## single tin adatom on suspended monolayer ZrS2 (1T polytype) without defects
rev-vdW-DF2 on r2SCAN+rVV10 geometries results
remark: not checked against measurements; assumes that the spin changes freely
trans-sheet penetration energy barrier measured from the as-landed position: 3.92 eV

## one Pd atom on free-standing graphene with a divacancy whose 4 rim atoms each carry one H
r2SCAN+rVV10 results
remark: not checked against measurements
trans-sheet penetration energy barrier measured from the as-landed position: 1.10 eV

## single Rh atom on Se-deficient freestanding monolayer 1T-PtSe2, one Se atom removed from the top surface
RPBE on r2SCAN+rVV10 geometries results
remark: not checked against measurements; from below, a trap on the path costs more to leave
activation energy for passing through the sheet from above, starting from the landing site: 2.10 eV
E_b(bottom→top) through the sheet, referenced to the landing site: 1.22 eV

## single Co adatom on suspended graphene containing a H-passivated divacancy, one H on each of its 4 edge atoms
rev-vdW-DF2 on r2SCAN+rVV10 geometries results
remark: not checked against measurements; a trap on the path costs more to leave; assumes that the spin changes freely
trans-sheet penetration energy barrier measured from the as-landed position: 0.28 eV

## one Ir atom on free-standing monolayer 1H-WS2 with one W vacancy
RPBE on r2SCAN+rVV10 geometries results
remark: not checked against measurements; a lower path may be missing; leaving the opening costs more
trans-sheet penetration energy barrier measured from the as-landed position: 0.26 eV

## Na/1H-NbS2 monolayer with one upper-face S monovacancy (one Na atom, no substrate)
r2SCAN+rVV10 on rev-vdW-DF2 geometries results
remark: not checked against measurements; noisy, as this method makes the sheet falsely magnetic
activation energy for passing through the sheet from above, starting from the landing site: 4.41 eV
E_b(bottom→top) through the sheet, referenced to the landing site: 4.59 eV

## lone Se atom on a substrate-free monolayer of hexagonal BN with one vacant N site, the relaxed defect's two sides differ, and one is called the upper
rev-vdW-DF2 on r2SCAN+rVV10 geometries results
remark: r2SCAN+rVV10 missed the one such barrier measured; only between two bound sites, not for getting free; leaving the opening costs more; partly strain, at r2SCAN+rVV10's lattice constant
barrier to pass through the sheet from where it lands (from above): 3.42 eV
barrier to pass through the sheet from where it lands (from below): 3.42 eV

## one Au atom on free-standing pristine monolayer InSe
HSE06+rVV10 on r2SCAN+rVV10 geometries results
remark: not checked against measurements; may not be converged; a trap on the path costs more to leave
trans-sheet penetration energy barrier measured from the as-landed position: 0.41 eV